Calculated properties

formula	case	functional	remark	result
non-crystalline SiO2 carrying 4.1 OH per nm² of surface	C atom (in C3H7O2V; bonded to H, O and 2 C) of the adsorbed product of the step O-H* + O-VO(OiPr)2* → (O)2VO(OiPr)* + iPrOH (earlier: VO(OiPr)3 binds at O-H and loses OiPr as iPrOH), adsorbed at a surface density of 0.69 × 10¹⁴ per cm²	r2SCAN on r2SCAN+rVV10 geometries	one small patch, and a learned potential made the glass; the surface is metastable, as it has a lower form; the product may have lower forms	ground-state Bader charge of C 0.43 e; net Bader charge of the core-ionized carbon atom, core-hole charge included -0.57 e; extra electrons in the adsorbate's Bader volumes with the core hole relative to the ground state (overestimate of charge transfer) 0.19
interstitial H in a non-crystalline In-W-Zn mixed oxide (In:W:Zn = 3:1:2 by moles of metal)	q = -1, H attached to an O that binds Zn at 2.15 Å, In at 2.25 Å and In at 2.27 Å, with the second-nearest O 1.93 Å from H	r2SCAN	a learned potential made the glass; this method's wavenumbers just missed their lab check	harmonic O-H stretching frequency 3539 cm-1; O–H distance 0.975 Å; q_Bader(H) 0.58 e